r2SCAN gives orthorhombic Y2MnRe3Al4C2 (space group Fmmm) a lowest optical phonon frequency at Γ (imaginary shown as negative) of 43.88 cm⁻¹.

vdW-DF2 predicts that cubic ZnLaScCd (space group F-43m) has an electronic DOS in a window of about ±0.2 eV centered on the Fermi energy of 1.356 states/eV per atom and a mean Fermi speed of 2.381 10⁵ m/s.

PBEsol predicts that rhombohedral SrAl2HfO6 (space group R3) has an electron effective mass of 0.90 m_0.

r2SCAN predicts that Sr4Te3 (space group R-3m) (at 0.5 GPa) (remark: without LO-TO splitting) has a top zone-centre optical mode of 154 cm⁻¹.

PBEsol gives hexagonal Ti4AuC2S (space group P-6m2) (fixed V4AuC2S cell) an electrical resistivity at 300 K of 44.0 μΩ·cm.

r2SCAN gives rhombohedral GeSi7C2 (space group R3m) (-1% equibiaxial strain in (0001)) a lowest optical phonon frequency at Γ (imaginary shown as negative) of 85.15 cm⁻¹.

B1WC gives MgCd4S5 (space group R3m) a calculated minimum direct band gap of 2.272 eV.

mBEEF gives tetragonal TiTaN (space group P4/nmm) an electronic DOS in a window of about ±0.2 eV centered on the Fermi energy of 0.427 states/eV per atom.

PBEsol gives monoclinic Na2ZnGeS3Te (space group Cm) an electron effective mass of 0.22 m_0.

SOGGA11 gives Ag2In (space group C2/c) a calculated bandgap energy of 0.00 eV.

In the lab, unstrained Si (open-framework Si24, Cmcm) shows a band gap of 1.3 eV (quasidirect). GFN1-xTB (tight binding) gives open-framework Si (Si24) (uniaxial [010] strain of +1.6%, laterally clamped) a calculated bandgap energy of 0.52 eV.

rVV10 predicts that trigonal Hf3NbS8 (space group P-3m1) (remark: without LO-TO splitting) has a top zone-centre optical mode of 329 cm⁻¹.

LDA predicts that cubic Hf2ZnGa (space group Fm-3m) has an average volume per atom of 17.0 Å^3/atom.

HSEsol gives Rb4CdP2 (space group R-3m) (remark: without LO-TO splitting) a top zone-centre optical mode of 351 cm⁻¹.

HSE06 gives rhombohedral FeIr3 (space group R-3m) an average volume per atom of 13.8 Å^3/atom.

PBEsol predicts that orthorhombic YWO4 (space group Cmmm) has an average volume per atom of 12.9 Å^3/atom.

PBEsol+SOC gives cubic V2MoFe (space group F-43m) a net magnetic moment μ of 0.15 μB/atom.

PBEsol gives rhombohedral CsKS (space group R-3m) a lowest optical phonon frequency at Γ (imaginary shown as negative) of 47.42 cm⁻¹, a relative permittivity εr (electronic contribution, averaged over directions) of 3.448, an orientation-averaged phonon thermal conductivity at 300 K of 0.944 W/mK, a lattice thermal conductivity perpendicular to the c axis at 300 K of 0.980 W/mK, a c-axis κ_lat at 300 K of 0.873 W/mK and a direction-averaged lattice contribution to the thermal conductivity at 300 K with every element isotopically pure of 0.945 W/mK.

HSE06 predicts that Ti2RuCu (space group Fm-3m) (remark: without LO-TO splitting) has a top zone-centre optical mode of 259 cm⁻¹.

LDA predicts that BaPt3Cu2 (space group P6/mmm) has an electronic DOS in a window of about ±0.2 eV centered on the Fermi energy of 0.458 states/eV per atom.

PBEsol gives orthorhombic Ge2AlTaO6 (space group Pmm2) (remark: without LO-TO splitting) a top zone-centre optical mode of 755 cm⁻¹.

PET-OMat-S (machine-learned potential) gives rhombohedral MgCrF6 (space group R-3) a lowest optical phonon frequency at Γ (imaginary shown as negative) of 92.68 cm⁻¹.

HSE06+D3 predicts that triclinic PdSe2I6 (space group P-1) (at 4 gigapascals) (remark: without LO-TO splitting) has a top zone-centre optical mode of 254 cm⁻¹.

PBEsol predicts that cubic Rb2NaIrCl6 (space group Fm-3m) has a Poisson's ratio (Voigt–Reuss–Hill average) of 0.287, a longitudinal acoustic velocity (polycrystalline average) of 3.251 km s⁻¹, a S-wave velocity of the polycrystalline material of 1.777 km s⁻¹ and a θD from elastic constants of 200.2 K.